r²SCAN gives tetragonal Ru2Ge3 a computed energy gap of 0.46 eV. In experiments on Ru2Ge3 (P-4c2), the band gap is 0.34 eV (tetragonal high-temperature phase, high-temperature phase, gap derived from resistivity, resistivity vs temperature).

HSE gives Ni2UO6 [P312] a computed energy gap of 1.26 eV.

r2SCAN+rVV10 predicts that GeSbI2 [P3m1] has a computed energy gap of 0.28 eV.

r²SCAN predicts that Ti3NaTeS4 [P21/m] has a computed energy gap of 0.00 eV.

HSE predicts that SrY2S4 [Cmcm] has a computed energy gap of 2.28 eV. In the lab, SrY2S4 (orthorhombic, Pnma) shows a band gap of 3.1 eV.

r²SCAN predicts that BaO [F-43m] has a computed energy gap of 2.66 eV. Experimentally, BaO (cubic, Fm-3m) has a band gap of 3.8 eV (300 K).

DD-r2SCANH with spin-orbit coupling gives NaLaO2 [I41/amd] a computed energy gap of 5.76 eV.

r²SCAN predicts that WCo2Ni [Ama2] has a computed energy gap of 0.00 eV.

HSE predicts that Sc2MgO4 [Fd-3m] has a computed energy gap of 5.73 eV.

r2SCAN+U predicts that NiBiAg2LiO5 [C2/m] has a computed energy gap of 0.44 eV.

r²SCAN gives TlMgC2O6 [R-3] a computed energy gap of 0.25 eV.

DD-r2SCANH with spin-orbit coupling predicts that LiBaLaWO6 [P1] has a computed energy gap of 5.50 eV.

r²SCAN predicts that Hg3Na2F12 [C2/m] has a computed energy gap of 0.32 eV.

r²SCAN predicts that Mo2Nb2GdH4 [I4/mmm] has a computed energy gap of 0.00 eV.

r2SCAN+rVV10 gives Fe2RbS3 [Cmcm] a computed energy gap of 1.35 eV.

HSE predicts that ScPb2TlS4 [Cmmm] has a computed energy gap of 0.96 eV.

r²SCAN gives CdNaRbSe2 [P3m1] a computed energy gap of 1.14 eV.

HSE predicts that GaBaGeH [P3m1] has a computed energy gap of 0.83 eV.

r2SCAN+U+rVV10 gives NaMnPO4·H2O [Pmn21] a computed energy gap of 3.65 eV.

r²SCAN predicts that IrOsHf2 [Fm-3m] (spin polarization neglected) has a computed energy gap of 0.00 eV.

r2SCAN+U+rVV10 predicts that LaNiO2 [P4/mmm] has a computed energy gap of 0.00 eV.

HSE gives ZrAl2MgN4 [R3m] a computed energy gap of 1.68 eV.

HSE predicts that RbPaO3 [Pm-3m] has a computed energy gap of 4.97 eV.

r²SCAN gives BeLu2SrO5 [I4/mcm] (spin polarization neglected) a computed energy gap of 5.07 eV.

HSE predicts that VTl3O4 [I-43m] has a computed energy gap of 3.13 eV.

GGA-PBE gives Zn4Na11As3 [P-6m2] a computed energy gap of 0.00 eV.

r2SCAN+rVV10 predicts that Na5KO3 [R-3m] has a computed energy gap of 1.78 eV.

HSE gives pyrochlore Cr2Y2O7 a computed energy gap of 1.95 eV.

r²SCAN predicts that PbTa3 [Pm-3n] has a computed energy gap of 0.00 eV. When it is measured, the band gap is 0 eV (a metal, no gap).

HSE gives BeMg2As2 [P-4m2] a computed energy gap of 1.07 eV.

HSE gives Hf3CaSe6Cl2 [R-3m] a computed energy gap of 1.38 eV.

evGW0 gives KNH2 [P21/m] a computed energy gap of 5.43 eV.